First-principles data

## cubic MnRuNiAl (F-43m)
mBEEF results
volume: 12.5 Å³/atom

## rhombohedral LaScIn2O6 (R-3), under uniaxial strain of +1.6% in the [11-20] direction
DFT-r2SCAN results
volume: 15.2 Å³/atom

## 3R-tungsten disulfide, biaxial ε∥ = +4.5%, (0001) plane
DFT (LDA) results
computed band gap: 0.23 eV
observed: unstrained WS2 (3R, R3m): optical gap = 2.07 eV

## rhombohedral YIr2Zn (R3m)
DFT-HSE06 results
volume: 18.9 Å³/atom

## rhombohedral CaZnBr2 (R-3m)
AM05 results
computed smallest direct gap: 2.709 eV

## orthorhombic ordered Sn0.6Ge0.4 (Imm2), under 2 GPa pressure
DFT-HSE06 results
volume: 29.0 Å³/atom

## hexagonal AgF2H (P63/mmc), +4.5% [1-100]/[0001] shear strain
DFT-r2SCAN results
energy relative to the unstrained cell: 0.202 meV/atom
shear stress: 0.107 GPa

## rhombohedral CdTiBr6 (R-3)
DFT-HSE06 results
elastic constant C13: 15.32 GPa
elastic constant C33: 49.78 GPa
elastic constant C44: 12.74 GPa
Poisson's ratio (Hill average): 0.256
longitudinal speed of sound in a polycrystal: 2.866 km/s
transverse speed of sound in a polycrystal: 1.642 km/s